compound; space group; case; functional; molecular H2 adsorption energy (DFT, r2SCAN) [eV]
iron monoboride (FeB); Cmcm, #63; (1 1 1) slab; r²SCAN; -0.09
AgIn3Sb2Te2; P-4m2, #115; (1 0 0) slab; r²SCAN; -0.05
Fe2Co2Al; R-3m, #166; (01-15) slab; r²SCAN; -0.21
Nb3Zn3N; Fd-3m; (111) surface; r²SCAN; -0.68
Ni5O6; C2/m, #12; (1 3 1) slab; r²SCAN; -0.19
Gd5Ni2Bi; I4/mcm, #140; (0 0 1) slab; r²SCAN; -0.07
Y3BBr3; I4132, #214; (1 1 0) slab; r²SCAN; -0.22
Zr4N5; I4/m, #87; (3 1 0) slab; r²SCAN; -0.14
perovskite gadolinium orthogallate; -; (1 0 0) slab; r²SCAN; -0.16
Heusler Co2HfGa; -; (1 1 0) slab; r²SCAN; -0.23
MgZn2S3; Cmc21, #36; (0 1 0) slab; r²SCAN; -0.17
MgHgZn2S4; I-42m, #121; (1 0 2) slab; r²SCAN; -0.15